First-principles data

LC-ωPBE-D3(BJ)/SMD//B3LYP-D4 run on transformation of HF plus SiHF(OH)₂ into SiF₂(OH)₂ plus H₂ under aqueous conditions, undissociated molecules at 1 mol/L in pure water, no explicit solvent (remark: checked against only a few measurements; the continuum hydrates HF too weakly) finished: reaction free energy at 25 °C = -110.0 kJ mol⁻¹
r2SCAN-D4/SMD//B3LYP-D4 run on aqueous reaction H2O + H16Si10 (SMILES [SiH2]1[SiH]2[SiH2][SiH]3[SiH2][SiH]1[SiH2][SiH]([SiH2]2)[SiH2]3) → H18OSi10 (SMILES O[SiH2][SiH]1[SiH2][SiH]2[SiH2][SiH2][SiH2][SiH]([SiH2]1)[SiH2]2), undissociated molecules at 1 mol/L in pure water, no explicit solvent (remark: checked against only a few measurements) finished: reaction free energy at 25 °C = -24.7 kJ mol⁻¹
PBE0-D3(BJ)/SMD//B3LYP-D4 run on Zr(OH)₃(OSi(OH)₃) → Zr(OH)₃(OP(O)(OH)₂) step in water (H₃PO₄ consumed, Si(OH)₄ produced), undissociated molecules at 1 mol/L in pure water, no explicit solvent (remark: checked against only a few measurements) finished: reaction free energy at 25 °C = -12.5 kJ mol⁻¹
DLPNO-CCSD(T)/CBS//B3LYP-D4 plus ωB97M-V/SMD solvation run on the aqueous reaction HCl + GeH2(SiH3)2 → GeH2Cl(SiH3) + SiH4, undissociated molecules at 1 mol/L in pure water, no explicit solvent (remark: checked against only a few measurements) finished: reaction free energy at 25 °C = -50.8 kJ mol⁻¹
LC-ωPBE-D3(BJ)/SMD//B3LYP-D4 run on aqueous [Si(OH)₃(SiH₂BH₃)]⁻ → [Si(OH)₃(OSiH₂BH₃)]⁻ conversion by H₂O₂ with release of H₂O, undissociated molecules at 1 mol/L in pure water, no explicit solvent (remark: checked against only a few measurements) finished: reaction free energy at 25 °C = -536.5 kJ mol⁻¹
r2SCAN-D4/SMD//B3LYP-D4 run on aqueous-phase reaction between HF and Si(OH)₃(OSiF(OH)₂) producing SiF₂(OH)₂ and Si(OH)₄, undissociated molecules at 1 mol/L in pure water, no explicit solvent (remark: checked against only a few measurements; the continuum hydrates HF too weakly) finished: reaction free energy at 25 °C = -29.9 kJ mol⁻¹
ωB97M-V/SMD//B3LYP-D4 run on the aqueous reaction H2O + SiH(OSiH3)3 → Si(OH)(OSiH3)3 + H2, undissociated molecules at 1 mol/L in pure water, no explicit solvent (remark: checked against only a few measurements) finished: reaction free energy at 25 °C = -85.3 kJ mol⁻¹, reaction electronic energy = -74.0 kJ mol⁻¹
ωB97M-V/SMD//B3LYP-D4 run on aqueous reaction CH3C(O)OOH + H16Si10 (SMILES [SiH2]1[SiH]2[SiH2][SiH]3[SiH2][SiH]1[SiH2][SiH]([SiH2]2)[SiH2]3) → CH3COOH + H16OSi10 (SMILES O[Si]12[SiH2][SiH]3[SiH2][SiH]([SiH2][SiH]([SiH2]3)[SiH2]1)[SiH2]2), undissociated molecules at 1 mol/L in pure water, no explicit solvent (remark: checked against only a few measurements) finished: reaction free energy at 25 °C = -398.3 kJ mol⁻¹, reaction electronic energy = -406.6 kJ mol⁻¹